First-principles data

thermal ALD of molybdenum films on Mo(321) from MoO2I2, with N2H4 as the second reactant, doses: 10 Pa for 2 s then 100 Pa for 10 s, with 5 s purges by a mean-field microkinetic model on RPBE//rev-vdW-DF2 (worse than guessing on published processes) (remark: this model missed its lab check; every site acts as a step edge in the model; saturation is unsure, as dense layers rebuild the surface; no growth of Mo; that may be false, as this functional puts deposition too far uphill) => net Mo GPC at 100 °C 0.00 atoms/nm², net Mo GPC at 200 °C 0.00 atoms/nm², net Mo GPC at 300 °C 0.00 atoms/nm², net Mo GPC at 400 °C 0.00 atoms/nm²